DFT results

| Formula | Symmetry | System | Theory | Volume per atom [A^3/atom] |
|---|---|---|---|---|
| tetragonal KTi2CP | P4mm, No. 99 | ε_biax = -1.5% in the (110) plane | PBEsol | 21 |